When Mg₅Ag₆Ga (space group Immm) is calculated with r²SCAN, the mean Bader atomic volume of magnesium is 6.2 Å³, the mean Bader atomic volume of silver is 27.3 Å³ and the mean Bader atomic volume of gallium is 17.1 Å³.
When C16H12N2 (space group P21/c) is calculated with r2SCAN+rVV10, the electron effective mass is 4.30 m₀.